According to r2SCAN+rVV10, a loss peak (mostly the symmetric C-H stretch of CH3 bonded to Si) in the infrared difference spectrum (after less before, reacting groups only, field normal to the surface, 20 cm-1 line width) of the step O-SiMe3* + MgCp2 → O-Mg(C5H5)* + Si(C5H5)Me3 (earlier: SiMe3(NMe2) binds at O-H and loses NMe2 as HNMe2) on SiO2(101) (α-cristobalite, 4.9 single silanols/nm²) (simulation cell of 1.6 nm²) (remark: not checked against measurements; the product may have lower forms) has an IR band strength lost per cell, taken as that of one line with the same peak amplitude of 2.1 km/mol.